[r²SCAN] silicon, sulfur–nitrogen defect pair (S_Si–N_i), charge +1, Cs symmetry, local vibrational mode: the 2nd highest of 3: fractional contribution of the defect's nitrogen atom to the kinetic energy of the mode = 0.61, mode KE fraction on one Si (1.73 Å from defect N) = 0.29, mode KE fraction on one Si (1.71 Å from defect N) = 0.05, mode KE fraction on one Si (1.76 Å from defect N) = 0.03, angle between ⟨111⟩ and the displacement of the defect N atom = 26 degrees
[r²SCAN] 4H-SiC (space group P63mc), C on Si's site next to interstitial H, 4H polytype, charge +1, Cs symmetry, local vibrational mode: the highest of 6, mainly a stretch of C-H: fractional contribution of the defect's hydrogen atom to the kinetic energy of the mode = 0.93, mode KE fraction on one C (1.09 Å from defect H) = 0.07, polar angle θ of the displacement relative to c (defect H) = 71 degrees